Simulation summary

With DFT (LDA), we obtain for the (001) surface of Li2O (P42/mnm) (12.2 Å film) (remark: doubtful: it includes the strain energy of another functional's geometry) a specific surface energy of 1.34 J m-2.
Calculations on the (110) facet of tetragonal Fe6PtPdNi2 (No. 99) (7.5 Å thin film) with HSEsol (remark: doubtful: it includes the strain energy of another functional's geometry) yield a specific surface energy of 2.23 J m-2.
Calculations on the (001) facet of orthorhombic Fe5Co6Ga (No. 71) (11.9 Å thin film) with DFT-PBEsol yield a specific surface energy of 2.81 J m-2.
Calculations on the (001) surface of TaNb2W8 (C2/m) (20.6 Å film) with DFT-r2SCAN yield a specific surface energy of 3.68 J m-2.
With MACE-MPA-0 (machine-learned potential), we obtain for the (11-20) surface of KSmS2 (R-3m) (6.2 Å film) a specific surface energy of 0.71 J m-2.
With DFT-PBEsol, we obtain for the (110) surface of Ti2Ru3Ni2Al3 (P4mm) (4.3 Å film) a specific surface energy of 2.30 J m-2.
With DFT-HSE06, we obtain for the (001) surface of CoGe (Pnma) (12.1 Å film) (remark: doubtful: it includes the strain energy of another functional's geometry) a specific surface energy of 2.00 J m-2.
With PET-MAD-S 1.6 (machine-learned potential), we obtain for the (101) surface of AcZnAsO (P4/nmm) (7.6 Å film) a specific surface energy of 0.79 J m-2.
With r²SCAN+SOC, we obtain for the (110) facet of tetragonal TiTa2Ru4Al (No. 123) (6.6 Å thin film) (remark: doubtful: it includes the strain energy of another functional's geometry) a specific surface energy of 2.56 J m-2.
With PET-OMAD-S (machine-learned potential), we obtain for the (110) facet of tetragonal MgIrZn (No. 107) (17.8 Å thin film) a specific surface energy of 1.54 J m-2.
Calculations on the (100) facet of monoclinic BaVAs2O8 (No. 12) (12.3 Å thin film) with CHGNet 0.3.0 (machine-learned potential) yield a specific surface energy of 0.59 J m-2.
With DFT (LDA), we obtain for the (110) facet of monoclinic Ge5Te6 (No. 12) (11.6 Å thin film) (remark: doubtful: it includes the strain energy of another functional's geometry) a specific surface energy of 0.48 J m-2.
With DFT-PBEsol, we obtain for the (010) surface of Y2CuGe6 (Amm2) (8.0 Å film) a specific surface energy of 1.01 J m-2.
With r²SCAN+SOC, we obtain for the (010) facet of orthorhombic Ti2Ta2Zn (No. 69) (8.7 Å thin film) (remark: doubtful: it includes the strain energy of another functional's geometry) a specific surface energy of 2.02 J m-2.
With HISS, we obtain for the (11-20) facet of hexagonal Hf4BiAsP2 (No. 187) (5.6 Å thin film) (remark: doubtful: it includes the strain energy of another functional's geometry) a specific surface energy of 1.63 J m-2.
Calculations on the (10-10) facet of hexagonal CaAgBi (No. 186) (12.5 Å thin film) with DFT-r2SCAN yield a specific surface energy of 0.83 J m-2.